WPt2 [Immm] by r²SCAN with spin–orbit coupling (remark: not checked against measurements) => squared Drude plasma frequency (ħω_p)² along a 63.1 eV², b-axis Drude plasma energy squared 23.7 eV², cc component of the squared intraband plasma frequency, (ħω_p,cc)² 12.0 eV²